Calculated properties

## few-layer WSe2 (N = 4, stacking order AbA BcB CbC BcB), bottom-up stacking notation, uppercase anions
rev-vdW-DF2 results
remark: not checked against measurements
change in average atomic-site electrostatic potential from layer 1 to layer 2 (numbered from the bottom up): -42.0 mV
change in average atomic-site electrostatic potential from layer 2 to layer 3 (numbered from the bottom up): -1.0 mV
change in average atomic-site electrostatic potential from layer 3 to layer 4 (numbered from the bottom up): -9.8 mV

## AbA-BcB-CaC-AbA-BcB-CaC stacked 6-layer WS2, bottom-up stacking notation, uppercase anions
HSE06 on r2SCAN+rVV10 geometries results
remark: not checked against measurements
change in average atomic-site electrostatic potential from layer 1 to layer 2 (numbered from the bottom up): -41.7 mV
change in average atomic-site electrostatic potential from layer 2 to layer 3 (numbered from the bottom up): -49.3 mV
change in average atomic-site electrostatic potential from layer 3 to layer 4 (numbered from the bottom up): -49.7 mV
change in average atomic-site electrostatic potential from layer 4 to layer 5 (numbered from the bottom up): -49.7 mV
change in average atomic-site electrostatic potential from layer 5 to layer 6 (numbered from the bottom up): -54.4 mV

## a 5-layer stack of BN in Ab Bc Ca Ac Cb stacking, sites lettered from the bottom, anions in capitals
r2SCAN+rVV10 results
remark: not checked against measurements
change in average atomic-site electrostatic potential from layer 1 to layer 2 (numbered from the bottom up): 143.1 mV
electron transfer into layer 2 from the underlying layer 1: -3.27 ×10¹² cm⁻²
change in average atomic-site electrostatic potential from layer 2 to layer 3 (numbered from the bottom up): 125.3 mV
electron transfer into layer 3 from the underlying layer 2: -3.23 ×10¹² cm⁻²
change in average atomic-site electrostatic potential from layer 3 to layer 4 (numbered from the bottom up): 2.8 mV
electron transfer into layer 4 from the underlying layer 3: 0.02 ×10¹² cm⁻²

## a 5-layer stack of MoS2 in AbA CaC AbA BaB AcA stacking, sites lettered from the bottom, anions in capitals
optB86b-vdW results
remark: not checked against measurements
change in average atomic-site electrostatic potential from layer 1 to layer 2 (numbered from the bottom up): 65.4 mV
change in average atomic-site electrostatic potential from layer 2 to layer 3 (numbered from the bottom up): -58.2 mV
change in average atomic-site electrostatic potential from layer 3 to layer 4 (numbered from the bottom up): -1.4 mV
change in average atomic-site electrostatic potential from layer 4 to layer 5 (numbered from the bottom up): -65.2 mV

## 4-layer stack of H-MoTe2 in AbA CaC AcA CbC stacking, bottom-up stacking notation, uppercase anions
rev-vdW-DF2 with spin-orbit coupling results
remark: not checked against measurements
change in average atomic-site electrostatic potential from layer 1 to layer 2 (numbered from the bottom up): 63.6 mV
change in average atomic-site electrostatic potential from layer 2 to layer 3 (numbered from the bottom up): 0.0 mV
change in average atomic-site electrostatic potential from layer 3 to layer 4 (numbered from the bottom up): -63.6 mV